DFT results

According to r²SCAN+rVV10, one CO molecule in amorphous phase of GeS₂ (most favorable site in one cell, center to nearest glass atom 3.04 Å before insertion, shortest contact after insertion 3.13 Å for O–S, no thermal motion) (remark: a learned potential made the glass) has a highest harmonic normal-mode frequency of the gas species with the glass network fixed of 2160 1/cm, a harmonic wavenumber ν̃ of the 2nd highest guest mode in a rigid glass matrix of 160 1/cm, a harmonic vibrational frequency of the guest's 3rd highest mode with the glass atoms frozen of 130 1/cm, a harmonic vibrational frequency of the guest's 4th highest mode with the glass atoms frozen of 110 1/cm, a harmonic vibrational frequency of the guest's 5th highest mode with the glass atoms frozen of 80 1/cm and a harmonic vibrational frequency of the guest's 6th highest mode with the glass atoms frozen of 70 1/cm.